Computed values

HSE06 gives I substituting for Te (site 1 of 3) in Pb3SnSeTe3 (space group R3m) (1 in 12) a calculated widest gap near the Fermi level of 0.666 eV and a calculated gap between filled and empty levels of 0.000 eV.
PBEsol predicts that Sn3NiPd2La3 (space group P-62m) has a formation energy of -0.88 eV per atom.